Calculated properties

## interstitial hydrogen near the interface between amorphous Al₂O₃ and monolayer MoS₂, 0.1 Å on the monolayer MoS₂ side of interface 2, bonded to 1 oxygen at charge +1 but to 1 aluminum at charge -1
HSE06+D3(BJ) results
remark: one site in one model; one charge is only metastable; includes a wider rearrangement of the stack; not converged with the cell's size; its depth differs with its charge; this method missed its lab check
transition level above valence band of monolayer MoS2 (+1/0): 4.29 eV
transition level below conduction band of monolayer MoS2 (+1/0): -2.17 eV
transition level above valence band of amorphous Al2O3 (+1/0): 5.42 eV
transition level below conduction band of amorphous Al2O3 (+1/0): 0.02 eV